{"compound": "KCr5Se8", "space_group": "C2/m", "method": "r2SCAN", "electron density of states mass [m_e]": 2.1, "effective density of conduction states at 300 K [per cm³]": 7.7e+19, "distance to the next conduction band of its spin [eV]": 0.07, "distance to the conduction bottom of the other spin [eV]": 0.68, "hole mass [m_e]": 1.3, "hole density of states mass [m_e]": 1.9}
{"compound": "BrCl2RbZn", "space_group": "P2_1/m", "method": "r2SCAN+rVV10", "electron density of states mass [m_e]": 0.43, "effective density of conduction states at 300 K [per cm³]": 7.1e+18, "distance to the next conduction band [eV]": 0.63, "hole mass [m_e]": 3.1, "hole density of states mass [m_e]": 5.6, "effective density of valence states at 300 K [per cm³]": 3.3e+20}
{"compound": "F3H2K", "space_group": "C2/c", "method": "r2SCAN", "electron density of states mass [m_e]": 0.59, "effective density of conduction states at 300 K [per cm³]": 1.1e+19, "distance to the next conduction band [eV]": 3.22, "hole mass [m_e]": 19, "hole density of states mass [m_e]": 21, "effective density of valence states at 300 K [per cm³]": 2.4e+21}
{"compound": "ordered Ba0.25Ca0.75S", "space_group": "P6_3/mmc", "method": "r2SCAN+rVV10", "electron density of states mass [m_e]": 1.4, "effective density of conduction states at 300 K [per cm³]": 3.9e+19, "distance to the next conduction band [eV]": 0.00, "hole mass [m_e]": 0.64, "hole density of states mass [m_e]": 0.71, "effective density of valence states at 300 K [per cm³]": 1.5e+19}
{"compound": "HoRb3Te6Y2", "space_group": "C2/m", "method": "r2SCAN+rVV10", "electron density of states mass [m_e]": 1.4, "effective density of conduction states at 300 K [per cm³]": 4e+19, "distance to the next conduction band [eV]": 0.22, "hole mass [m_e]": 0.53, "hole density of states mass [m_e]": 1.1, "effective density of valence states at 300 K [per cm³]": 2.8e+19}
{"compound": "Ra2LaAmO6", "space_group": "I4/m", "method": "r2SCAN", "electron density of states mass [m_e]": 15, "effective density of conduction states at 300 K [per cm³]": 1.4e+21, "distance to the next conduction band of its spin [eV]": 0.00, "hole mass [m_e]": 10, "hole density of states mass [m_e]": 13, "effective density of valence states at 300 K [per cm³]": 1.2e+21}
{"compound": "F6MnMo", "space_group": "P-1", "method": "r2SCAN+U", "electron density of states mass [m_e]": 19, "effective density of conduction states at 300 K [per cm³]": 2.1e+21, "distance to the next conduction band of its spin [eV]": 1.04, "hole mass [m_e]": 6.0, "hole density of states mass [m_e]": 11, "effective density of valence states at 300 K [per cm³]": 8.7e+20}
{"compound": "Li2NiCl4", "space_group": "Cmmm", "method": "r2SCAN+U", "electron density of states mass [m_e]": 8.1, "effective density of conduction states at 300 K [per cm³]": 5.7e+20, "distance to the next conduction band of its spin [eV]": 0.05, "hole mass [m_e]": 1.9, "hole density of states mass [m_e]": 6.8, "effective density of valence states at 300 K [per cm³]": 4.4e+20}